## the aqueous reaction HF + H8O13Si8 (SMILES O[Si]12O[SiH]3O[SiH]4O[SiH]5O[SiH](O3)O[SiH](O[SiH](O5)O[SiH](O4)O1)O2) → H7FO12Si8 (SMILES F[Si]12O[SiH]3O[SiH]4O[SiH]5O[SiH](O3)O[SiH](O[SiH](O5)O[SiH](O4)O1)O2) + H2O, undissociated molecules at 1 mol/L in pure water, no explicit solvent
ωB97M-V/SMD//B3LYP-D4 results
remark: checked against only a few measurements; the continuum hydrates HF too weakly
free-energy change ΔG from reactants to products at 25 °C: -27.9 kJ mol⁻¹
electronic energy of reaction: -36.3 kJ mol⁻¹

## sp²-bonded amorphous BN with a single Ga interstitial, Fermi energy at midgap
PBEsol on r2SCAN geometries results
remark: not checked against measurements; the glass is a bond-switching model; this method may prefer other sites
charge state with the lowest formation energy: 1 e

## α-quartz O₂Si (space group P3₂21), Li-vacancy pair (Liᵢ–V_Si), charge -2, spin 1/2, about C1 symmetry, nucleus: O with 1 Si at 1.59 Å and 1 Li at 1.86 Å, 2.32 Å from the atom with the most spin
HSE06 results
remark: HSE06, which gave the structure, may spread the hole too far
¹⁷O A-tensor eigenvalue of smallest magnitude: -37.9 MHz
¹⁷O principal hyperfine coupling constant (middle by magnitude): -38.6 MHz
principal component of A(¹⁷O) with the largest absolute value: -198 MHz
A_iso^core(¹⁷O): 44.2 MHz

## amorphous HfO₂ with a surface OH density of 6.7 nm⁻², surface Hf atom (bonded to 7 O; 2.5 Å below the adsorbate-free surface's top heavy atom) beside intact adsorbed AlMe3, adsorption density 0.84 nm⁻²
HSE06 ΔSCF on r2SCAN+rVV10 geometries results
remark: its lab check passed, but had no case like this; one small patch, and a learned potential made the glass; its calibration, in a metal, may not carry over; a bond of the surface opens; less sure for a transition metal in a compound
Hf 4f7/2 binding energy (referenced to the vacuum level of the adsorbate-free surface, calibrated to one measured line): 21.18 eV